At the transition-state theory on r2SCAN+rVV10 with rev-vdW-DF2's prefactor level, a H monomer on bare RuAl(110) (remark: this method missed its lab check on barriers; the program warned about an electronic state; the slab's magnetism may be an artefact) shows a rate per path of hopping in the easiest direction (25 °C) of 4.9e+06 s⁻¹, a rate per path of hopping in the easiest direction (100 °C) of 1e+08 s⁻¹, a rate per path of hopping in the easiest direction (250 °C) of 3.6e+09 s⁻¹ and a rate per path of hopping in the easiest direction (400 °C) of 2.6e+10 s⁻¹. At the transition-state theory on PBEsol with r2SCAN+rVV10's prefactor level, isolated Pt(ads) on biaxially strained Al(111) (ε = −1.5%, compressive) (remark: not checked against measurements; only a scale, as the barrier is under 3 kT) shows a rate per path of hopping in the easiest direction (100 °C) of 1.4e+11 s⁻¹, a rate per path of hopping in the easiest direction (250 °C) of 3.1e+11 s⁻¹ and a rate per path of hopping in the easiest direction (400 °C) of 4.9e+11 s⁻¹. At the transition-state theory on rev-vdW-DF2 with r2SCAN+rVV10's prefactor level, Sn on 1L 1T-PtSe2 (one adsorbed atom) (remark: the same calculation in r2SCAN+rVV10 missed its lab check on barriers) shows a rate per path of hopping in the easiest direction (25 °C) of 3.7e+09 s⁻¹, a rate per path of hopping in the easiest direction (100 °C) of 1.3e+10 s⁻¹ and a rate per path of hopping in the easiest direction (250 °C) of 5.4e+10 s⁻¹. At the transition-state theory on rev-vdW-DF2 level, a F monomer on bare RuO2(110) (remark: the same calculation in r2SCAN+rVV10 missed its lab check on barriers) shows a rate per path of hopping in the easiest direction (25 °C) of 0.00079 s⁻¹, a rate per path of hopping in the easiest direction (100 °C) of 1.2 s⁻¹, a rate per path of hopping in the easiest direction (250 °C) of 4800 s⁻¹ and a rate per path of hopping in the easiest direction (400 °C) of 490000 s⁻¹. At the transition-state theory on RPBE with r2SCAN+rVV10's prefactor level, a single Zn atom adsorbed on Ru(0001) (remark: the same calculation in r2SCAN+rVV10 missed its lab check on barriers; only a scale, as the barrier is under 3 kT) shows a rate per path of hopping in the easiest direction (25 °C) of 1e+11 s⁻¹, a rate per path of hopping in the easiest direction (100 °C) of 1.9e+11 s⁻¹, a rate per path of hopping in the easiest direction (250 °C) of 3.6e+11 s⁻¹ and a rate per path of hopping in the easiest direction (400 °C) of 5.2e+11 s⁻¹. At the transition-state theory on PBEsol with r2SCAN+rVV10's prefactor level, a single Si atom adsorbed on Au(100) (remark: the same calculation in r2SCAN+rVV10 missed its lab check on barriers) shows a rate per path of hopping in the easiest direction (25 °C) of 2.5e-07 s⁻¹, a rate per path of hopping in the easiest direction (100 °C) of 0.0019 s⁻¹, a rate per path of hopping in the easiest direction (250 °C) of 50 s⁻¹ and a rate per path of hopping in the easiest direction (400 °C) of 14000 s⁻¹. At the transition-state theory on PBEsol level, a single S atom adsorbed on Rh(110) (remark: the same calculation in r2SCAN+rVV10 missed its lab check on barriers) shows a rate per path of hopping in the easiest direction (25 °C) of 57000 s⁻¹, a rate per path of hopping in the easiest direction (100 °C) of 1.8e+06 s⁻¹, a rate per path of hopping in the easiest direction (250 °C) of 9.4e+07 s⁻¹ and a rate per path of hopping in the easiest direction (400 °C) of 8.3e+08 s⁻¹. According to transition-state theory on rev-vdW-DF2 with r2SCAN+rVV10's prefactor, Ge_1 on monolayer MoSe2 (remark: the same calculation in r2SCAN+rVV10 missed its lab check on barriers; the program warned about an electronic state; assumes that the spin changes freely along the path; functionals disagree on its spin) has a rate per path of hopping in the easiest direction (25 °C) of 9.7e+08 s⁻¹, a rate per path of hopping in the easiest direction (100 °C) of 3.4e+09 s⁻¹ and a rate per path of hopping in the easiest direction (250 °C) of 1.4e+10 s⁻¹. At the transition-state theory on r2SCAN+rVV10 level, a single Au atom adsorbed on Os(0001) (remark: this method missed its lab check on barriers) shows a rate per path of hopping in the easiest direction (25 °C) of 6.7e+09 s⁻¹ and a rate per path of hopping in the easiest direction (100 °C) of 1.9e+10 s⁻¹.